At the r2SCAN level, YRh4B4 (space group P42/nmc) (spin-orbit: if heavy) shows an ω_log (r2SCAN, with any SOC correction) of 18.5 meV, an intrinsic London penetration depth from r²SCAN, with any correction for spin-orbit coupling of 74 nm, a ξ0 (clean limit, r2SCAN + any SOC correction) of 17 nm, a superconducting gap variation across the Fermi surface (r2SCAN, SOC-corrected where applicable) of 37 % and a λ × mean-squared phonon energy from r2SCAN (SOC correction included, if any) of 852 meV².
According to r2SCAN, orthorhombic Mo19Si5 (space group Pmmm, No. 47) (spin-orbit: if heavy) has an ω_log (r2SCAN, with any SOC correction) of 22.9 meV, an intrinsic London penetration depth from r²SCAN, with any correction for spin-orbit coupling of 64 nm, a ξ0 (clean limit, r2SCAN + any SOC correction) of 176 nm, a superconducting gap variation across the Fermi surface (r2SCAN, SOC-corrected where applicable) of 43 % and a λ × mean-squared phonon energy from r2SCAN (SOC correction included, if any) of 319 meV².
According to r2SCAN, fluorite-type CoSi2 (space group Fm-3m) (spin-orbit: if heavy) has an ω_log (r2SCAN, with any SOC correction) of 27.4 meV, an intrinsic London penetration depth from r²SCAN, with any correction for spin-orbit coupling of 36 nm, a ξ0 (clean limit, r2SCAN + any SOC correction) of 1999 nm and a λ × mean-squared phonon energy from r2SCAN (SOC correction included, if any) of 438 meV².
According to r2SCAN, Y3InCN (space group P63mc) (spin-orbit: if heavy) has an ω_log (r2SCAN, with any SOC correction) of 10.6 meV, an intrinsic London penetration depth from r²SCAN, with any correction for spin-orbit coupling of 77 nm, a ξ0 (clean limit, r2SCAN + any SOC correction) of 1761 nm and a λ × mean-squared phonon energy from r2SCAN (SOC correction included, if any) of 158 meV².
According to r2SCAN, tetragonal LiInGa2 (space group P4/mmm, No. 123) (spin-orbit: if heavy) has an ω_log (r2SCAN, with any SOC correction) of 9.4 meV, an intrinsic London penetration depth from r²SCAN, with any correction for spin-orbit coupling of 28 nm, a ξ0 (clean limit, r2SCAN + any SOC correction) of 198 nm, a superconducting gap variation across the Fermi surface (r2SCAN, SOC-corrected where applicable) of 36 % and a λ × mean-squared phonon energy from r2SCAN (SOC correction included, if any) of 149 meV².
According to r2SCAN, LiNbB4 (space group Immm) (spin-orbit: if heavy) has an ω_log (r2SCAN, with any SOC correction) of 45.5 meV, an intrinsic London penetration depth from r²SCAN, with any correction for spin-orbit coupling of 46 nm, a ξ0 (clean limit, r2SCAN + any SOC correction) of 595 nm, a superconducting gap variation across the Fermi surface (r2SCAN, SOC-corrected where applicable) of 90 % and a λ × mean-squared phonon energy from r2SCAN (SOC correction included, if any) of 1420 meV².
According to r2SCAN, tetragonal YMg4Nb3 (space group P4/mmm, No. 123) (spin-orbit: if heavy) has an ω_log (r2SCAN, with any SOC correction) of 14.7 meV, an intrinsic London penetration depth from r²SCAN, with any correction for spin-orbit coupling of 73 nm, a ξ0 (clean limit, r2SCAN + any SOC correction) of 185 nm, a superconducting gap variation across the Fermi surface (r2SCAN, SOC-corrected where applicable) of 95 % and a λ × mean-squared phonon energy from r2SCAN (SOC correction included, if any) of 177 meV².
According to r2SCAN, orthorhombic LaB (space group Cmcm, No. 63) (spin-orbit: if heavy) has an ω_log (r2SCAN, with any SOC correction) of 14.7 meV, an intrinsic London penetration depth from r²SCAN, with any correction for spin-orbit coupling of 53 nm, a ξ0 (clean limit, r2SCAN + any SOC correction) of 242 nm, a superconducting gap variation across the Fermi surface (r2SCAN, SOC-corrected where applicable) of 80 % and a λ × mean-squared phonon energy from r2SCAN (SOC correction included, if any) of 436 meV².
According to r2SCAN, tetragonal Mo3Tc2Si3 (space group I4/m, No. 87) (spin-orbit: if heavy) has an ω_log (r2SCAN, with any SOC correction) of 17.1 meV, an intrinsic London penetration depth from r²SCAN, with any correction for spin-orbit coupling of 103 nm, a ξ0 (clean limit, r2SCAN + any SOC correction) of 8 nm, a superconducting gap variation across the Fermi surface (r2SCAN, SOC-corrected where applicable) of 36 % and a λ × mean-squared phonon energy from r2SCAN (SOC correction included, if any) of 497 meV².
At the r2SCAN level, tetragonal MgAl3 (space group P4/mmm, No. 123) (spin-orbit: if heavy) shows an ω_log (r2SCAN, with any SOC correction) of 24.4 meV, an intrinsic London penetration depth from r²SCAN, with any correction for spin-orbit coupling of 23 nm, a ξ0 (clean limit, r2SCAN + any SOC correction) of 2168 nm and a λ × mean-squared phonon energy from r2SCAN (SOC correction included, if any) of 321 meV².
According to r2SCAN, tetragonal CaTi2NbIn2 (space group P4/mmm, No. 123) (spin-orbit: if heavy) has an ω_log (r2SCAN, with any SOC correction) of 14.1 meV, an intrinsic London penetration depth from r²SCAN, with any correction for spin-orbit coupling of 67 nm, a ξ0 (clean limit, r2SCAN + any SOC correction) of 202 nm, a superconducting gap variation across the Fermi surface (r2SCAN, SOC-corrected where applicable) of 57 %, a λ × mean-squared phonon energy from r2SCAN (SOC correction included, if any) of 173 meV² and a thermodynamic critical field Hc at 0 K of 19 mT.
According to r2SCAN, K3La2AsS2 (space group R-3m) (spin-orbit: if heavy) has an ω_log (r2SCAN, with any SOC correction) of 13.2 meV and a λ × mean-squared phonon energy of 47 meV².
According to r2SCAN, hexagonal LiMgB4 (space group P6/mmm, No. 191) (spin-orbit: if heavy) has an ω_log (r2SCAN, with any SOC correction) of 59.4 meV, an intrinsic London penetration depth from r²SCAN, with any correction for spin-orbit coupling of 37 nm, a ξ0 (clean limit, r2SCAN + any SOC correction) of 36 nm, a superconducting gap variation across the Fermi surface (r2SCAN, SOC-corrected where applicable) of 146 % and a λ × mean-squared phonon energy from r2SCAN (SOC correction included, if any) of 3174 meV².
According to r2SCAN, orthorhombic TiGe (space group Cmcm, No. 63) (spin-orbit: if heavy) has an ω_log (r2SCAN, with any SOC correction) of 19.6 meV and a λ × mean-squared phonon energy from r2SCAN (SOC correction included, if any) of 177 meV².
At the r2SCAN level, MgNb6In2 (space group I4/mmm) (spin-orbit: if heavy) shows an ω_log (r2SCAN, with any SOC correction) of 11.7 meV, an intrinsic London penetration depth from r²SCAN, with any correction for spin-orbit coupling of 62 nm, a ξ0 (clean limit, r2SCAN + any SOC correction) of 60 nm, a superconducting gap variation across the Fermi surface (r2SCAN, SOC-corrected where applicable) of 36 % and a λ × mean-squared phonon energy from r2SCAN (SOC correction included, if any) of 211 meV².
According to r2SCAN, orthorhombic YB2C2 (space group Pbam, No. 55) (spin-orbit: if heavy) has an ω_log (r2SCAN, with any SOC correction) of 41.7 meV, an intrinsic London penetration depth from r²SCAN, with any correction for spin-orbit coupling of 53 nm, a ξ0 (clean limit, r2SCAN + any SOC correction) of 3061 nm and a λ × mean-squared phonon energy from r2SCAN (SOC correction included, if any) of 1488 meV².
At the r2SCAN level, AlB2-type MgB2 (space group P6/mmm, No. 191) (spin-orbit: if heavy) shows an ω_log (r2SCAN, with any SOC correction) of 61.4 meV, an intrinsic London penetration depth from r²SCAN, with any correction for spin-orbit coupling of 36 nm, a ξ0 (clean limit, r2SCAN + any SOC correction) of 49 nm, a superconducting gap variation across the Fermi surface (r2SCAN, SOC-corrected where applicable) of 181 % and a λ × mean-squared phonon energy from r2SCAN (SOC correction included, if any) of 2929 meV².
According to r2SCAN, Y3C2Cl2 (space group R-3m) (spin-orbit: if heavy) has an ω_log (r2SCAN, with any SOC correction) of 27.1 meV and a λ × mean-squared phonon energy from r2SCAN (SOC correction included, if any) of 403 meV².
According to r2SCAN, tetragonal LaRhAs (space group I41md, No. 109) (spin-orbit: if heavy) has an ω_log (r2SCAN, with any SOC correction) of 11.1 meV, an intrinsic London penetration depth from r²SCAN, with any correction for spin-orbit coupling of 82 nm, a ξ0 (clean limit, r2SCAN + any SOC correction) of 179 nm, a superconducting gap variation across the Fermi surface (r2SCAN, SOC-corrected where applicable) of 26 % and a λ × mean-squared phonon energy from r2SCAN (SOC correction included, if any) of 111 meV².
At the r2SCAN level, ScGa (space group Pm-3m) (spin-orbit: if heavy) shows an ω_log (r2SCAN, with any SOC correction) of 14.2 meV and a λ × mean-squared phonon energy from r2SCAN (SOC correction included, if any) of 81 meV².
At the r2SCAN level, rhombohedral Ti3Nb3Ga2 (space group R32, No. 155) (spin-orbit: if heavy) shows an ω_log (r2SCAN, with any SOC correction) of 13.9 meV, an intrinsic London penetration depth from r²SCAN, with any correction for spin-orbit coupling of 92 nm, a ξ0 (clean limit, r2SCAN + any SOC correction) of 4 nm, a superconducting gap variation across the Fermi surface (r2SCAN, SOC-corrected where applicable) of 42 %, a λ × mean-squared phonon energy from r2SCAN (SOC correction included, if any) of 459 meV² and a depairing current density Jd of the defect-free crystal of 271 MA/cm².
According to r2SCAN, Nb4CoSi (space group P4/mcc) (spin-orbit: if heavy) has an ω_log (r2SCAN, with any SOC correction) of 19.0 meV, an intrinsic London penetration depth from r²SCAN, with any correction for spin-orbit coupling of 95 nm, a ξ0 (clean limit, r2SCAN + any SOC correction) of 27 nm, a superconducting gap variation across the Fermi surface (r2SCAN, SOC-corrected where applicable) of 33 %, a λ × mean-squared phonon energy from r2SCAN (SOC correction included, if any) of 337 meV² and a thermodynamic critical field Hc at 0 K of 97 mT.
At the r2SCAN level, Pd2Ga3Ge (space group P-4m2) (spin-orbit: if heavy) shows an ω_log (r2SCAN, with any SOC correction) of 8.8 meV, an intrinsic London penetration depth from r²SCAN, with any correction for spin-orbit coupling of 37 nm, a ξ0 (clean limit, r2SCAN + any SOC correction) of 285 nm, a superconducting gap variation across the Fermi surface (r2SCAN, SOC-corrected where applicable) of 29 % and a λ × mean-squared phonon energy from r2SCAN (SOC correction included, if any) of 117 meV².
According to r2SCAN, trigonal Al3Ti4N7 (space group P3m1, No. 156) (spin-orbit: if heavy) has an ω_log (r2SCAN, with any SOC correction) of 18.8 meV, an intrinsic London penetration depth from r²SCAN, with any correction for spin-orbit coupling of 100 nm, a ξ0 (clean limit, r2SCAN + any SOC correction) of 10 nm, a superconducting gap variation across the Fermi surface (r2SCAN, SOC-corrected where applicable) of 34 % and a λ × mean-squared phonon energy from r2SCAN (SOC correction included, if any) of 1111 meV².